Simulation summary

GFN1-xTB (tight binding) gives ordered Sn0.125Ge0.875 in I-42m (remark: doubtful: the cell and its end members may not have kept one structure) an energy of mixing from Sn and Ge in the I41/amd structure of -115.4 meV/atom.